compound	space group	case	method	remark	result
C1 Nb1 Ta1	P-3m1	-	PBE	doubtful	C44 91.71 GPa; Poisson's ratio (Voigt–Reuss–Hill average) 0.317; polycrystalline longitudinal sound velocity 5.763 km s⁻¹; polycrystalline transverse sound velocity 2.986 km s⁻¹; Debye temperature from elastic wave velocities 412.1 K
PbGePBr	Pmn21	-1% biaxial strain in the (010) plane	rev-vdW-DF2	-	computed min. direct gap 1.017 eV
Co2 Pd1	P-3m1	+1.5% biaxial strain in the (0001) plane, other dimensions held	MEAM (force field)	-	E(ε) − E(0) 8.120 meV atom⁻¹; average in-plane stress (σxx + σyy)/2 (tensile > 0) 6.665 GPa
S3 Se1 Ta1 W1	P3m1	-	LDA	-	formation energy -1.01 eV atom⁻¹
Ag1 Au1 Pb3	C2	-4.5% uniaxial strain along [001]	PBEsol	doubtful	E(ε) − E(0) 1.641 meV atom⁻¹
chalcopyrite CuGaS2	I-42d	started as I-42d	PBE	-	softest optical mode frequency at q = 0 (negative if unstable) 76.57 cm-1
Al1 As2 B5 P4	Cm	-	MACE-MPA-0 (machine-learned potential)	without LO-TO splitting	highest optical phonon frequency at Γ 561 cm-1
Mo3 Re1 S8	Pmm2	+0.8% biaxial strain in the (010) plane	LDA	-	computed band gap Eg 0.00 eV
ordered Ge0.5Si0.5O2	C2	+1.5% biaxial strain in the (001) plane	PET-OMat-S (machine-learned potential)	-	volume per atom 16.7 A^3/atom
In1 Pb5 Y2	I4/mmm	-	LDA	-	computed band gap Eg 0.00 eV
ZrSi4C5	R3m	-	PET-OMAD-S+D3(BJ) (machine-learned potential)	-	softest optical mode frequency at q = 0 (negative if unstable) -74.97 cm-1
B2 RuAl	Pm-3m	+2.4% uniaxial strain along [110]	PBE	-	softest optical mode frequency at q = 0 (negative if unstable) 283.0 cm-1